Calculated properties

Within transition-state theory on optB88-vdW//r2SCAN+rVV10 (no better than guessing on published processes), the initial uptake of tetrakis(dimethylamido)titanium after the inhibitor acetylacetone (enol) (100 Pa; a layer with a one-molecule gap in each cell wherever it stays) on bare Ru(0001) versus amorphous SiO2 with 4.1 OH per nm² (precursor at 10 Pa) (remark: r2SCAN+rVV10 missed its lab check on sticking probabilities; first steps on ideal surfaces, not a film's selectivity; one patch of a glass that a learned potential made; the slab has a lower form; this approach missed its lab check on selectivity; uptake on Ru(0001) may be too high; uptake on SiO2 may be too high) is found to have a log10(R_Ru(0001)/R_SiO2) for uptake at 150 °C of 0.0, a log10(R_Ru(0001)/R_SiO2) for uptake at 250 °C of -0.1 and a log10(R_Ru(0001)/R_SiO2) for uptake at 350 °C of -1.1.